Crystal & Symmetry & Theory & Result \\
\hline
Ca1 Si1 Zn1 & Pnma, orthorhombic & r2SCAN meta-GGA & ε$_{2}$^inter(3 eV) 20; ε$_{2}$^inter(5 eV) 5.8 \\
Co3 Ga1 Zr2 & P6$_{3}$/mmc, hexagonal & r2SCAN meta-GGA & ε$_{2}$^inter(3 eV) 15; ε$_{2}$^inter(5 eV) 8.1 \\
Cu1 Ir4 Sc5 & P4/mmm, tetragonal & r2SCAN meta-GGA & ε$_{2}$^inter(3 eV) 7.7; ε$_{2}$^inter(5 eV) 17 \\
PdSe & P42/mmc & r2SCAN meta-GGA & ε$_{2}$^inter(3 eV) 13; ε$_{2}$^inter(5 eV) 6.9 \\
Ba2Ag3Zn4Ga & P-4m2 & r2SCAN meta-GGA & ε$_{2}$^inter(3 eV) 5.1; ε$_{2}$^inter(5 eV) 4.1 \\
Mg1 Ni2 Si2 & I4/mmm, tetragonal & r2SCAN meta-GGA & ε$_{2}$^inter(3 eV) 7.3; ε$_{2}$^inter(5 eV) 7.2 \\
Pd8ZnP2 & C2/m & r2SCAN meta-GGA & ε$_{2}$^inter(0.5 eV) 90; ε$_{2}$^inter(0.75 eV) 55; ε$_{2}$^inter(1 eV) 36; ε$_{2}$^inter(1.25 eV) 27; ε$_{2}$^inter(1.5 eV) 23; ε$_{2}$^inter(2 eV) 17 \\
Cu1 Pt1 Zr4 & P4/mmm, tetragonal & r2SCAN meta-GGA & ε$_{2}$^inter(3 eV) 13; ε$_{2}$^inter(5 eV) 14 \\